- gaseous Pt(PF3)4, name: tetrakis(trifluorophosphine)platinum: binary-encounter-Bethe (BEB) theory on G0W0 levels//ωB97X-D3(BJ) (remark: not checked against measurements) total electron impact ionisation cross-section at 70 eV 27.8 Å², total electron impact ionisation cross-section at 100 eV 29.2 Å², total electron impact ionisation cross-section at 200 eV 26.1 Å², total electron impact ionisation cross-section at 500 eV 17.0 Å², total electron impact ionisation cross-section at 1000 eV 10.7 Å²
- gaseous PH2(iPr), name: isopropylphosphine: binary-encounter-Bethe (BEB) theory on G0W0 levels//ωB97X-D3(BJ) (remark: not checked against measurements) total electron impact ionisation cross-section at 70 eV 13.5 Å², total electron impact ionisation cross-section at 100 eV 12.9 Å², total electron impact ionisation cross-section at 200 eV 9.89 Å², total electron impact ionisation cross-section at 500 eV 5.64 Å², total electron impact ionisation cross-section at 1000 eV 3.38 Å²
- gaseous HCS, name: thioformyl radical: binary-encounter-Bethe (BEB) theory on G0W0 levels//ωB97X-D3(BJ) (remark: not checked against measurements) total electron impact ionisation cross-section at 70 eV 6.04 Å², total electron impact ionisation cross-section at 100 eV 5.72 Å², total electron impact ionisation cross-section at 200 eV 4.35 Å², total electron impact ionisation cross-section at 500 eV 2.47 Å², total electron impact ionisation cross-section at 1000 eV 1.47 Å²
- gaseous Si(OtBu)2, name: bis(tert-butoxo)silicon: binary-encounter-Bethe (BEB) theory on G0W0 levels//ωB97X-D3(BJ) (remark: not checked against measurements) total electron impact ionisation cross-section at 70 eV 29.8 Å², total electron impact ionisation cross-section at 100 eV 29.0 Å², total electron impact ionisation cross-section at 200 eV 23.1 Å², total electron impact ionisation cross-section at 500 eV 13.5 Å², total electron impact ionisation cross-section at 1000 eV 8.21 Å²
- gaseous GeI3, name: triiodogermyl radical: binary-encounter-Bethe (BEB) theory on G0W0 levels//ωB97X-D3(BJ) (remark: not checked against measurements) total electron impact ionisation cross-section at 70 eV 20.0 Å², total electron impact ionisation cross-section at 100 eV 18.0 Å², total electron impact ionisation cross-section at 200 eV 12.8 Å², total electron impact ionisation cross-section at 500 eV 6.93 Å², total electron impact ionisation cross-section at 1000 eV 4.06 Å²
- gaseous ZnEt(NHMe), name: ethyl(methylamido)zinc: binary-encounter-Bethe (BEB) theory on G0W0 levels//ωB97X-D3(BJ) (remark: not checked against measurements) total electron impact ionisation cross-section at 70 eV 14.8 Å², total electron impact ionisation cross-section at 100 eV 14.7 Å², total electron impact ionisation cross-section at 200 eV 12.2 Å², total electron impact ionisation cross-section at 500 eV 7.58 Å², total electron impact ionisation cross-section at 1000 eV 4.75 Å²
- gaseous Zr(OMe)4, name: tetramethoxozirconium: binary-encounter-Bethe (BEB) theory on G0W0 levels//ωB97X-D3(BJ) (remark: not checked against measurements) total electron impact ionisation cross-section at 70 eV 24.4 Å², total electron impact ionisation cross-section at 100 eV 24.3 Å², total electron impact ionisation cross-section at 200 eV 19.9 Å², total electron impact ionisation cross-section at 500 eV 12.0 Å², total electron impact ionisation cross-section at 1000 eV 7.33 Å²
- gaseous AuMe(PF3), name: methyl(trifluorophosphine)gold: binary-encounter-Bethe (BEB) theory on G0W0 levels//ωB97X-D3(BJ) (remark: not checked against measurements) total electron impact ionisation cross-section at 70 eV 15.3 Å², total electron impact ionisation cross-section at 100 eV 15.5 Å², total electron impact ionisation cross-section at 200 eV 13.1 Å², total electron impact ionisation cross-section at 500 eV 8.14 Å², total electron impact ionisation cross-section at 1000 eV 5.06 Å²
- gaseous GaCl2(StBu), name: (tert-butanethiolato)dichlorogallium: binary-encounter-Bethe (BEB) theory on G0W0 levels//ωB97X-D3(BJ) (remark: not checked against measurements) total electron impact ionisation cross-section at 70 eV 24.4 Å², total electron impact ionisation cross-section at 100 eV 23.5 Å², total electron impact ionisation cross-section at 200 eV 18.5 Å², total electron impact ionisation cross-section at 500 eV 10.9 Å², total electron impact ionisation cross-section at 1000 eV 6.70 Å²
- gaseous GeMe2F, name: fluorodimethylgermanium: binary-encounter-Bethe (BEB) theory on G0W0 levels//ωB97X-D3(BJ) (remark: not checked against measurements) total electron impact ionisation cross-section at 70 eV 10.7 Å², total electron impact ionisation cross-section at 100 eV 10.5 Å², total electron impact ionisation cross-section at 200 eV 8.42 Å², total electron impact ionisation cross-section at 500 eV 4.99 Å², total electron impact ionisation cross-section at 1000 eV 3.04 Å²
- gaseous NbHEt4, name: tetraethylhydridoniobium: binary-encounter-Bethe (BEB) theory on Hartree-Fock orbitals with an ωB97M-V threshold (remark: not checked against measurements) total electron impact ionisation cross-section at 70 eV 28.2 Å², total electron impact ionisation cross-section at 100 eV 27.3 Å², total electron impact ionisation cross-section at 200 eV 21.4 Å², total electron impact ionisation cross-section at 500 eV 12.5 Å², total electron impact ionisation cross-section at 1000 eV 7.52 Å²
- gaseous BMe2(SMe), name: (methanethiolato)dimethylborane: binary-encounter-Bethe (BEB) theory on G0W0 levels//ωB97X-D3(BJ) (remark: not checked against measurements) total electron impact ionisation cross-section at 70 eV 15.6 Å², total electron impact ionisation cross-section at 100 eV 14.9 Å², total electron impact ionisation cross-section at 200 eV 11.5 Å², total electron impact ionisation cross-section at 500 eV 6.56 Å², total electron impact ionisation cross-section at 1000 eV 3.93 Å²
- gaseous MoO2(OiPr), name: isopropoxodioxomolybdenum: binary-encounter-Bethe (BEB) theory on G0W0 levels//ωB97X-D3(BJ) (remark: not checked against measurements) total electron impact ionisation cross-section at 70 eV 17.6 Å², total electron impact ionisation cross-section at 100 eV 17.6 Å², total electron impact ionisation cross-section at 200 eV 14.6 Å², total electron impact ionisation cross-section at 500 eV 8.86 Å², total electron impact ionisation cross-section at 1000 eV 5.45 Å²
- gaseous CoCl2(SMe2), name: dichloro(dimethyl sulfide)cobalt: binary-encounter-Bethe (BEB) theory on G0W0 levels//ωB97X-D3(BJ) (remark: not checked against measurements) total electron impact ionisation cross-section at 70 eV 19.2 Å², total electron impact ionisation cross-section at 100 eV 19.0 Å², total electron impact ionisation cross-section at 200 eV 15.5 Å², total electron impact ionisation cross-section at 500 eV 9.38 Å², total electron impact ionisation cross-section at 1000 eV 5.77 Å²
- gaseous Co(CO)3(NO), name: tricarbonyl(nitrosyl)cobalt: binary-encounter-Bethe (BEB) theory on G0W0 levels//ωB97X-D3(BJ) (remark: not checked against measurements; spin-contaminated) total electron impact ionisation cross-section at 70 eV 15.1 Å², total electron impact ionisation cross-section at 100 eV 15.8 Å², total electron impact ionisation cross-section at 200 eV 14.1 Å², total electron impact ionisation cross-section at 500 eV 9.19 Å², total electron impact ionisation cross-section at 1000 eV 5.84 Å²
- gaseous Si(SH)2, name: bis(sulfanyl)silicon: binary-encounter-Bethe (BEB) theory on G0W0 levels//ωB97X-D3(BJ) (remark: not checked against measurements) total electron impact ionisation cross-section at 70 eV 12.2 Å², total electron impact ionisation cross-section at 100 eV 11.2 Å², total electron impact ionisation cross-section at 200 eV 8.20 Å², total electron impact ionisation cross-section at 500 eV 4.51 Å², total electron impact ionisation cross-section at 1000 eV 2.66 Å²
- gaseous SiF3(NEtMe), name: (ethylmethylamino)trifluorosilane: binary-encounter-Bethe (BEB) theory on G0W0 levels//ωB97X-D3(BJ) (remark: not checked against measurements) total electron impact ionisation cross-section at 70 eV 15.6 Å², total electron impact ionisation cross-section at 100 eV 15.9 Å², total electron impact ionisation cross-section at 200 eV 13.4 Å², total electron impact ionisation cross-section at 500 eV 8.31 Å², total electron impact ionisation cross-section at 1000 eV 5.15 Å²
- gaseous MoO2(NMe2), name: (dimethylamido)dioxomolybdenum: binary-encounter-Bethe (BEB) theory on G0W0 levels//ωB97X-D3(BJ) (remark: not checked against measurements) total electron impact ionisation cross-section at 70 eV 16.0 Å², total electron impact ionisation cross-section at 100 eV 15.9 Å², total electron impact ionisation cross-section at 200 eV 13.1 Å², total electron impact ionisation cross-section at 500 eV 7.92 Å², total electron impact ionisation cross-section at 1000 eV 4.86 Å²
- gaseous TiPh(OMe)3, name: trimethoxo(phenyl)titanium: binary-encounter-Bethe (BEB) theory on Hartree-Fock orbitals with an ωB97M-V threshold (remark: not checked against measurements) total electron impact ionisation cross-section at 70 eV 28.3 Å², total electron impact ionisation cross-section at 100 eV 28.0 Å², total electron impact ionisation cross-section at 200 eV 22.8 Å², total electron impact ionisation cross-section at 500 eV 13.7 Å², total electron impact ionisation cross-section at 1000 eV 8.38 Å²
- gaseous CHClI2, name: chlorodiiodomethane: binary-encounter-Bethe (BEB) theory on G0W0 levels//ωB97X-D3(BJ) (remark: not checked against measurements) total electron impact ionisation cross-section at 70 eV 16.5 Å², total electron impact ionisation cross-section at 100 eV 15.2 Å², total electron impact ionisation cross-section at 200 eV 11.3 Å², total electron impact ionisation cross-section at 500 eV 6.24 Å², total electron impact ionisation cross-section at 1000 eV 3.70 Å²
- gaseous WSF2, name: difluorosulfidotungsten: binary-encounter-Bethe (BEB) theory on G0W0 levels//ωB97X-D3(BJ) (remark: not checked against measurements) total electron impact ionisation cross-section at 70 eV 10.8 Å², total electron impact ionisation cross-section at 100 eV 10.7 Å², total electron impact ionisation cross-section at 200 eV 8.76 Å², total electron impact ionisation cross-section at 500 eV 5.33 Å², total electron impact ionisation cross-section at 1000 eV 3.29 Å²
- gaseous GeH2(CO), name: carbonyldihydridogermanium: binary-encounter-Bethe (BEB) theory on G0W0 levels//ωB97X-D3(BJ) (remark: not checked against measurements) total electron impact ionisation cross-section at 70 eV 7.63 Å², total electron impact ionisation cross-section at 100 eV 7.24 Å², total electron impact ionisation cross-section at 200 eV 5.59 Å², total electron impact ionisation cross-section at 500 eV 3.23 Å², total electron impact ionisation cross-section at 1000 eV 1.95 Å²
- gaseous ZnF(acac), name: (acetylacetonato)fluorozinc: binary-encounter-Bethe (BEB) theory on G0W0 levels//ωB97X-D3(BJ) (remark: not checked against measurements) total electron impact ionisation cross-section at 70 eV 17.8 Å², total electron impact ionisation cross-section at 100 eV 18.2 Å², total electron impact ionisation cross-section at 200 eV 15.8 Å², total electron impact ionisation cross-section at 500 eV 10.2 Å², total electron impact ionisation cross-section at 1000 eV 6.45 Å²
- gaseous WO2(NH2), name: amidodioxotungsten: binary-encounter-Bethe (BEB) theory on G0W0 levels//ωB97X-D3(BJ) (remark: not checked against measurements) total electron impact ionisation cross-section at 70 eV 10.5 Å², total electron impact ionisation cross-section at 100 eV 10.5 Å², total electron impact ionisation cross-section at 200 eV 8.80 Å², total electron impact ionisation cross-section at 500 eV 5.40 Å², total electron impact ionisation cross-section at 1000 eV 3.33 Å²
- gaseous ScCl2(SMe), name: dichloro(methanethiolato)scandium: binary-encounter-Bethe (BEB) theory on G0W0 levels//ωB97X-D3(BJ) (remark: not checked against measurements) total electron impact ionisation cross-section at 70 eV 17.6 Å², total electron impact ionisation cross-section at 100 eV 16.7 Å², total electron impact ionisation cross-section at 200 eV 12.8 Å², total electron impact ionisation cross-section at 500 eV 7.34 Å², total electron impact ionisation cross-section at 1000 eV 4.40 Å²
- gaseous Fe(CO)3(PF3), name: tricarbonyl(trifluorophosphine)iron: binary-encounter-Bethe (BEB) theory on G0W0 levels//ωB97X-D3(BJ) (remark: not checked against measurements; a ground state's spin is unsure) total electron impact ionisation cross-section at 70 eV 17.9 Å², total electron impact ionisation cross-section at 100 eV 18.8 Å², total electron impact ionisation cross-section at 200 eV 16.9 Å², total electron impact ionisation cross-section at 500 eV 11.0 Å², total electron impact ionisation cross-section at 1000 eV 6.98 Å²
- gaseous SiH(NMe2)3, name: tris(dimethylamino)silane (3DMAS): binary-encounter-Bethe (BEB) theory on G0W0 levels//ωB97X-D3(BJ) (remark: not checked against measurements) total electron impact ionisation cross-section at 70 eV 29.7 Å², total electron impact ionisation cross-section at 100 eV 28.7 Å², total electron impact ionisation cross-section at 200 eV 22.6 Å², total electron impact ionisation cross-section at 500 eV 13.1 Å², total electron impact ionisation cross-section at 1000 eV 7.93 Å²
- gaseous GaMe2Et, name: ethyldimethylgallium: binary-encounter-Bethe (BEB) theory on G0W0 levels//ωB97X-D3(BJ) (remark: not checked against measurements) total electron impact ionisation cross-section at 70 eV 16.1 Å², total electron impact ionisation cross-section at 100 eV 15.6 Å², total electron impact ionisation cross-section at 200 eV 12.4 Å², total electron impact ionisation cross-section at 500 eV 7.47 Å², total electron impact ionisation cross-section at 1000 eV 4.62 Å²
- gaseous SiH3(StBu), name: (tert-butanethiolato)silane: binary-encounter-Bethe (BEB) theory on G0W0 levels//ωB97X-D3(BJ) (remark: not checked against measurements) total electron impact ionisation cross-section at 70 eV 20.2 Å², total electron impact ionisation cross-section at 100 eV 19.2 Å², total electron impact ionisation cross-section at 200 eV 14.7 Å², total electron impact ionisation cross-section at 500 eV 8.34 Å², total electron impact ionisation cross-section at 1000 eV 4.99 Å²
- gaseous ZnEt2(thf), name: diethyl(tetrahydrofuran)zinc: binary-encounter-Bethe (BEB) theory on G0W0 levels//ωB97X-D3(BJ) (remark: not checked against measurements) total electron impact ionisation cross-section at 70 eV 28.0 Å², total electron impact ionisation cross-section at 100 eV 27.6 Å², total electron impact ionisation cross-section at 200 eV 22.6 Å², total electron impact ionisation cross-section at 500 eV 13.7 Å², total electron impact ionisation cross-section at 1000 eV 8.50 Å²
- gaseous Cr(CO)4(PF3), name: tetracarbonyl(trifluorophosphine)chromium: binary-encounter-Bethe (BEB) theory on Hartree-Fock orbitals with an ωB97M-V threshold (remark: not checked against measurements) total electron impact ionisation cross-section at 70 eV 17.7 Å², total electron impact ionisation cross-section at 100 eV 18.6 Å², total electron impact ionisation cross-section at 200 eV 16.6 Å², total electron impact ionisation cross-section at 500 eV 10.8 Å², total electron impact ionisation cross-section at 1000 eV 6.80 Å²
- gaseous RuI(CO), name: carbonyliodoruthenium: binary-encounter-Bethe (BEB) theory on G0W0 levels//ωB97X-D3(BJ) (remark: not checked against measurements; a ground state's spin is unsure) total electron impact ionisation cross-section at 70 eV 14.5 Å², total electron impact ionisation cross-section at 100 eV 13.8 Å², total electron impact ionisation cross-section at 200 eV 10.8 Å², total electron impact ionisation cross-section at 500 eV 6.34 Å², total electron impact ionisation cross-section at 1000 eV 3.84 Å²